First-principles data

Cl at the fcc Cu Σ13 (431)[1̄11] symmetric tilt boundary (one solute atom per 0.98 nm²) was studied in DFT-r2SCAN (remark: only its sign was checked against measurements), where its solute-induced change in the work of separation per solute atom in the Rice-Wang model, lowest-energy site on either fracture surface (negative = embrittling) equals -2.86 eV and its change in ideal work of separation per area, solute in its most stable free-surface site on either side equals -0.47 J m-2.

CH₂C(CH₂)CO(a) → CH₂CCH₂(a) + CO(a) on the ruthenium (101̄1) surface was studied in rev-vdW-DF2 (remark: not checked against measurements), where its reaction energy with each species adsorbed separately equals -0.64 eV.

Within optB88-vdW//rev-vdW-DF2, loss of a C atom from CCCCC* to the Al-terminated Al₃Ti(110) surface, leaving CCCC* + C* (remark: the same calculation in rev-vdW-DF2 missed its lab check) is found to have an energy barrier for the surface reaction from the adsorbed initial state of 1.02 eV.

A gain peak (mostly the antisymmetric deformation of CH3 bonded to Si; the lower in wavenumber of 2 such) in the infrared difference spectrum (after less before, reacting groups only, field normal to the surface, 20 cm-1 line width) of the step O-H* + SiMe3Cl → O-SiMe3* + HCl on hydroxylated (1̄11) surface of monoclinic HfO₂ with 2.3 terminal OH/nm² and 2.3 bridging OH/nm² (1.3 nm² cell) was studied in r²SCAN+rVV10 (remark: not checked against measurements; the product may have lower forms), where its increase in IIR per cell, reported as one line of the same peak amplitude equals 3.1 km/mol.

A Zn atom (bonded to 4 O; 3.05 Å from the defect) at interstitial H (charge -1; as a hydroxyl; nearest metals Zn at 2.5 Å, In at 2.6 Å, Zn at 2.6 Å, In at 3.0 Å and Zn at 3.0 Å) in reduced-density amorphous InGaZnO₄ (ρ = 4.75 g cm⁻³) was studied in DFT-r2SCAN (remark: such values missed their lab check; a learned potential made the glass; it may ionize in a larger cell; metals trap two of the electrons, and in HSE06 such forms are almost never as stable as charge +1), where its zinc-67 quadrupolar coupling C_Q equals -22.6 MHz and its ηQ equals 0.55.

Zn at the Mo(001)/TiN(001) coincidence interface (one solute atom per 0.79 nm², matched at 8:9 surface cells, rotated by 45°, TiN strained by -0.7% and -0.7%) was studied in DFT-PBEsol (remark: the same calculation in r2SCAN missed its lab check; an idealized interface, with no sites tried inside the TiN), where its solute-induced change in the work of separation per solute atom in the Rice-Wang model, solute on the Mo side after fracture (negative = embrittling) equals 0.04 eV.

polar orthorhombic (Pca21) Hf₀.₅Zr₀.₅O₂ with Sc on 6.25% of the cation sites and compensating vacancies on 1.56% of the O sites (clamped to the polar phase's (111) plane at -2% biaxial strain, in its own lowest orientation, one quasi-random Hf15Zr15Sc2O63 cell) was studied in r²SCAN+rVV10 (remark: not checked against measurements), where its computed energy band gap (counting any defect levels) equals 3.87 eV.

An In atom (bonded to 6 O at 2.09 to 2.48 Å) in amorphous indium gallium zinc oxide with an atomic ratio of In:Ga:Zn = 4:1:1 (defect-free, quenched sample 3) was studied in HSE06 on r²SCAN geometries (remark: such values missed their lab check, which had only other elements; a learned potential made the glass), where its ¹¹⁵In quadrupole coupling C_Q (eQV_zz/h) equals 292 MHz.